## Sc3AlN4 (Pm-3m), at 6 GPa
DFT-PBEsol results
remark: without LO-TO splitting
top zone-centre optical mode: 578 cm^-1

## BaVN3 (Cmcm), at 4 GPa
DFT-r2SCAN results
remark: without LO-TO splitting
top zone-centre optical mode: 1182 cm^-1

## FeNiO$_3$ (R$\bar{3}$)
DFT (LDA) results
density of states within about 0.2 eV of the Fermi energy: 0.921 states/eV per atom
spin polarisation near the Fermi level: -36.25 %
maximum site-projected spin moment: 1.402 μ_B

## Bi$_3$SbSeTe$_5$ (Cm)
r2SCAN+D4 results
volume: 34 Å³ per atom

## Ti$_4$Pt$_3$Cu (Pmmm)
DFT-HSE06 results
computed band gap: 0.0 eV

## BaPbO3 (I4/mcm), on the lattice of BaZrO3
SevenNet-l3i5+D3(BJ) (machine-learned potential) results
max. Γ phonon freq. (computed cell): 606.1 cm^-1

## Hf$_2$Zn$_3$Ga (Pmm2)
r2SCAN+SOC results
density of states within about 0.2 eV of the Fermi energy: 0.406 states/eV per atom

## CaSbO$_2$Cl (P2$_1$/m), (001) plane strained biaxially by +2%
DFT-r2SCAN results
distance from oxygen to the furthest atom in its first coordination sphere: 2.210 Å
lattice strain Δd/d$_0$ of the (001) planes: -1.372 %

## Al$_3$PSb$_2$ (I$\bar{4}$m2), (001) plane strained biaxially by -3%
DFT-r2SCAN results
lattice strain Δd/d$_0$ of the (001) planes: 2.825 %

## β-Sn (I4$_1$/amd), (110) plane strained biaxially by -2%
GFN1-xTB (tight binding) results
remark: without LO-TO splitting
top zone-centre optical mode: 211 cm^-1
observed: Sn (β-Sn, I41/amd): highest zone-centre phonon = 126.6 cm⁻¹ (Γ5 mode, zero-pressure value of fit to pressure data, Raman spectroscopy)

## MgZn$_2$O$_3$ (P3m1), (0001) in-plane biaxial strain of +3%, no out-of-plane cell relaxation
DFT-r2SCAN results
strain energy: 20.80 meV/atom
mean in-plane stress (negative in compression): 8.959 GPa

## BeCd$_3$Te$_4$ (I$\bar{4}$2m)
DFT-HSE06 results
ΔE$_f$: -0.5 eV per atom

## Ga$_5$PAs$_4$ (I$\bar{4}$m2), (001) plane strained biaxially by +1.6%
DFT-r2SCAN results
min. optical phonon freq. at Γ (imag. as negative): 65.63 cm^-1

## COS (R3m), at 3 GPa
rVV10 results
computed direct gap E$_g$,dir: 4.178 eV

## MgPtPd$_2$ (P4/mmm)
vdW-DF-cx results
volume: 15 Å³ per atom

## ScSbNi$_2$O$_6$ (R3), (11$\bar{2}$0) plane strained biaxially by -0.5%
DFT-HSE06 results
remark: not the ground state
magnetic moment per atom: 0.4 μB per atom